Calculated properties

diffusion of yttrium in bulk rhodium; r2SCAN meta-GGA (remark: this method missed its lab check); migration barrier of the Y_Rh–V_Rh complex: 1.80 eV